Computed values

When IrCu4Ag intermetallic [P3m1, no. 156] (+1% uniaxial strain along [11-20]) is calculated with HISS, the energy relative to the unstrained cell is 0.073 meV/atom and the uniaxial stress, positive in tension is 1.019 GPa. When Ga4AlN2Sb3 [R3m, no. 160] is calculated with DFT (r2SCAN), the density is 5.492 g/cm³, the mean distance to the nearest neighbour is 2.266 Å, the lattice constant a is 3.885 Å, the lattice constant c is 48.51 Å and the mean distance from the Sb site to its 4 nearest neighbours is 2.558 Å.